DFT results

ordered Ge0.25Si0.75 (P-4m2, #115), nickel substitutional on silicon, an ordered alloy, on the 1c site with 4 Si neighbours at a mean 2.36 Å, with the pure elements as reservoirs
functional: rev-vdW-DF2 with HSE06 band edges
remark: not checked against measurements
midgap formation energy: 1.29 eV
favoured charge state with the Fermi energy at the middle of the band gap: 0.00 e

Ta((CH3)3CN)(NH2) adsorbed on N-terminated ε-TaN(10-11)
functional: rev-vdW-DF2
net Bader charge of the adsorbate: -0.38 e
Δφ on adsorption at 1.12 nm² per adsorbate: -1.00 eV
ω_max of the adsorbate (harmonic): 3427 cm^-1

atomic N adsorbed on fluorinated monoclinic ZrO2(-111), with 18.0 F per nm², coverage 0.75 per nm²
functional: r2SCAN+rVV10
remark: not checked against measurements; distant slab atoms move, so it may depend on the cell's size; the surface is metastable, as it has a lower form; a bond of the surface opens
adsorption energy E_ads (negative = exothermic): -0.72 eV
adsorption energy using one-half the total energy of free N2 as the zero: 4.07 eV

α-quartz SiO2(0001) with 9.7 geminal OH groups per nm², etch step (*O)2SiF(OH) + HF(g) → (*O)SiF2(OH) + *OH (HF breaking the Si-O back bond), 1.44 nm² cell
functional: transition-state theory on r2SCAN+rVV10
remark: this method missed its lab check on barriers
log10(rate/s⁻¹) per free site, from the gas at 1 Torr and 25 °C: -15.5
log10(rate/s⁻¹) per free site, from the gas at 1 Torr and 250 °C: -7.8
log10(rate/s⁻¹) per free site, from the gas at 1 Torr and 600 °C: -3.6
log10 of the surface reaction rate constant in s⁻¹ at 25 °C, from the adsorbed state: -14.3
log10 of the surface reaction rate constant in s⁻¹ at 250 °C, from the adsorbed state: -2.8
log10 of the surface reaction rate constant in s⁻¹ at 600 °C, from the adsorbed state: 3.3

InGaZnO4 in the amorphous state, Zn atom (neighbours O at 1.89, 1.95 and 1.99 Å; H at 1.75 Å; nearest metal Ga at 2.97 Å; 1.75 Å from the defect) at an O vacancy holding one H (charge +1; as H on metal; the missing O was bonded to 1 In and 2 Zn; nearest metals Zn at 2.0 Å, In at 2.1 Å, Zn at 2.3 Å, Ga at 2.8 Å and Ga at 3.0 Å)
functional: r2SCAN ΔSCF
remark: not checked against measurements; a learned potential made the glass; without the cell's charged background, about 0.2 eV higher per unit of positive charge
ΔE_B(Zn 2p) with respect to the pristine-film Zn average: 0.22 eV

polar o-HfO2 co-doped on the cation sublattice with Gd (12.5%) and Ta (12.5%), stress-free, one quasi-random Hf24Gd4Ta4O64 cell, uniform polarization reversal with the polar and spacer layers swapping roles
functional: r2SCAN+rVV10
remark: not checked against measurements; another path to the same state is lower
ferroelectric switching barrier: 67.5 meV per formula unit

amorphous InGaZnO_x (In/Ga/Zn molar ratio 4/2/3), O atom (bonded to 4 In at 2.15 to 2.36 Å), defect-free, quenched sample 5
functional: LAK on r2SCAN geometries
remark: such values missed their lab check; a learned potential made the glass
¹⁷O QCC (C_Q): 2.47 MHz

tetragonal polymorph of HfO2 (P42/nmc) with tellurium replacing 12.5% of the host cations, stress-free, one quasi-random Hf28Te4O64 cell
functional: HSE06 on r2SCAN+rVV10 geometries
remark: the same calculation in r2SCAN+rVV10 missed its lab check; the tetragonal cell is distorted, and is tetragonal only on average
energy referenced to the polar Pca21 structure: 58.1 meV per formula unit

a-Al2O3 with a surface OH coverage of 7.2 per nm², MoF6 adsorbed on a full inhibitor layer of butylphosphonic acid (bound by BuPO3H2 + OH* → PC4H10O3* + H2O; 5.4 per nm²), 1.11 nm² cell, gas at 10 Pa
functional: transition-state theory on r2SCAN+rVV10
remark: not checked against measurements; one patch of a glass that a learned potential made; the reference layer relaxed to a lower form; the slab has a lower form; with estimated vibrations
common logarithm of the fraction of sites occupied by the intact molecule at equilibrium at 400 °C, disregarding reactions: -9.3

aqueous-phase scission of the silicon–germanium bond in Si(GeH3)(OH)2-GeH3 (a molecular model for SiGe) by the HF2⁻ ion, 3 further explicit waters, etchant at 1 mol/L, associative path
functional: ωB97M-V/C-PCM//B3LYP-D4
remark: this method missed its lab check; the change with temperature is unreliable; ωB97M-V's barriers for Ge and SiGe are far above those from measured etch rates
log10(k_Eyring/s⁻¹) per bond at 80 °C with 1 mol/L etchant: 3.7

zinc-blende GaAs (F-43m), interstitial Cu, in the growth that favours it most, with chemical potentials relative to the elements of 0 eV for Cu
functional: r2SCAN with HSE06 band edges
remark: a lower state may be missing; not checked against measurements
formation energy at the VBM for charge state +1: 1.00 eV
formation energy at the VBM for charge state -1: 4.41 eV
midgap formation energy: 1.68 eV

α-gallium nitride, nickel substitutional on gallium, charge 0, spin 3/2, about C3v symmetry, nucleus: Ga with 4 N at 1.94 to 1.96 Å, 3.17 Å from the atom with the most spin, mean of 3 alike, the lower in isotropic coupling's size of 2 such
functional: r2SCAN on HSE06 geometries
⁶⁹Ga quadrupole coupling constant: 2.72 MHz
spin density integrated over the atom's Voronoi cell: 0.005 electrons

aqueous half-reaction [Ru(C5H7O2)(H2O)4]²⁺ + e⁻ ⇌ [Ru(C5H7O2)(H2O)4]⁺, ligand, in any protonation state: acetylacetonate
functional: ωB97M-V/SMD//B3LYP-D4 with no outer waters and a literature proton hydration energy
remark: this method missed its lab check; the method's mean absolute error on like measurements is 0.49 V; a structure keeps a stray imaginary mode
E°_red (vs. SHE): 0.50 V

homogeneous gas reaction NiCl2 + SiH2 → Ni(SiH2Cl)Cl (bond insertion)
functional: ωB97X-D3(BJ)
remark: a species has a lower, rearranged form; the bond is only partly broken in the product
r(Ni···Cl) in the product (cleaved bond): 2.25 Å
MBO of the broken Ni–Cl bond in the product: 0.46
newly formed Ni–Si bond distance in the product: 2.08 Å
Ni–Si Mayer bond order in the product (new bond): 1.04
newly formed Si–Cl bond distance in the product: 2.15 Å
Si–Cl Mayer bond order in the product (new bond): 0.86

gas-phase electron-impact dissociative ionization SiCl3(NH3) + e⁻ → NH3⁺ + SiCl3 + 2e⁻
functional: CCSD(T)//ωB97X-D3(BJ)
remark: not checked against measurements
thermochemical threshold at 0 K: 10.40 eV

otherwise hydrogen-terminated 4H-SiC(0001) surface with steps one bilayer high, reaction SiH4(g) → SiH3* + H* (dissociative adsorption; SiH3 goes to the C atom and H to the Si atom) at an atom of a step's edge and a top atom bonded to it (bare C and bare Si), 2.62 nm² cell
functional: transition-state theory on r2SCAN+rVV10
remark: this method missed its lab check on barriers
log10(rate/s⁻¹) per free site from the gas at 1 Torr, 1100 °C: 3.2
log10(rate/s⁻¹) per free site from the gas at 1 Torr, 1350 °C: 3.1
log10(rate/s⁻¹) per free site from the gas at 1 Torr, 1600 °C: 3.1
log10 of the surface reaction rate constant in s⁻¹, starting from the adsorbed state, at 1100 °C: 10.8

Al-terminated NiAl(100) with one Ni atom 4.3 Å below the surface replaced by As
functional: RPBE on rescaled rev-vdW-DF2 geometries
remark: the same calculation in rev-vdW-DF2 missed its lab check on pure metals; the clean slab may be magnetic
substitutional formation energy E_f (μ_As from gaseous AsH3 minus 3/2 H2, μ_Ni from ferromagnetic solid Ni): 2.30 eV

the gas-phase oxidative addition Rh(CH2CHCH2)(CO)2 + H2 → RhH2(CH2CHCH2)(CO)2
functional: transition-state theory with Eckart tunneling on PBE0-D3(BJ)//ωB97X-D3(BJ)
remark: the same calculation in ωB97M-V missed its lab check on rates; may be far slower at low pressure
log10 of the bimolecular rate constant in cm³/(molecule·s) at 100 °C (high-pressure limit): -18.5
log10 of the bimolecular rate constant in cm³/(molecule·s) at 200 °C (high-pressure limit): -17.1
log10 of the bimolecular rate constant in cm³/(molecule·s) at 300 °C (high-pressure limit): -16.2
log10 of the bimolecular rate constant in cm³/(molecule·s) at 400 °C (high-pressure limit): -15.6

amorphous InGaZnO_x (In/Ga/Zn molar ratio 10/1/1), In atom (bonded to 6 O at 2.11 to 2.31 Å), defect-free, quenched sample 1
functional: r2SCAN meta-GGA
remark: such values missed their lab check, which had only other elements; a learned potential made the glass; the sign means little, as η is near 1
C_Q(¹¹⁵In): -121 MHz
quadrupolar asymmetry: 0.98

O2/Ni(111) adsorption system
functional: optB88-vdW//rev-vdW-DF2
remark: the same calculation in rev-vdW-DF2 missed its lab check
E_ads (negative if bound): -1.73 eV
formation energy relative to H2O(g) and H2(g): 3.04 eV

gas-phase reaction WO2F2 + NH3 → WO2F(NH2) + HF
functional: transition-state theory on r2SCAN-D4//PBE0-D3(BJ)
remark: not checked against measurements; the saddle lies below the separated products; the barrier from the reactants' complex may be much higher
log10 of the pseudo-first-order rate constant in s⁻¹ at 100 Pa of co-reactant and 200 °C: -0.9
log10 of the pseudo-first-order rate constant in s⁻¹ at 100 Pa of co-reactant and 300 °C: -0.2
log10 of the pseudo-first-order rate constant in s⁻¹ at 100 Pa of co-reactant and 400 °C: 0.2

single Cr atom on S-deficient freestanding monolayer 1T-SnS2, one S atom removed from the top surface
functional: HSE06+rVV10 on r2SCAN+rVV10 geometries
remark: the same calculation in r2SCAN+rVV10 missed its lab check; a lower state that displaces an atom of the sheet isn't counted
binding energy at the most stable site, relative to the free atom (positive = bound): 3.61 eV
ΔE at the most stable site, relative to an adatom on the defect-free sheet: -0.81 eV

gaseous PS2, name: phosphorus disulfide
functional: CCSD(T)//ωB97X-D3(BJ)
remark: not checked against measurements
vertical ionization potential: 9.26 eV
ionization energy (adiabatic, cation rearranged): 8.49 eV
EA_vert: 2.59 eV
adiabatic electron affinity E_ea: 3.09 eV
E(neutral) − E(anion) at the anion's equilibrium geometry: 3.32 eV

t-hafnium oxide, chromium substitutional on hafnium
functional: DD-RSH-CAM
remark: less sure for a partly filled d or f shell; this method missed its lab check
acceptor ionization energy (0/−): 2.17 eV
charge-state transition level (0/−) under the CBM: 5.15 eV
charge-state transition level (−/2−) referenced to the VBM: 4.66 eV
charge-state transition level (−/2−) under the CBM: 2.66 eV